Calculated properties

Formula; Symmetry; Case; Theory; Remark; Substitution energy [eV]
Cu₃BaS₃; R3̄, #148; Cl on the S site, 1 out of 12; optB88-vdW; doubtful: it includes the strain energy of another functional's geometry; -0.97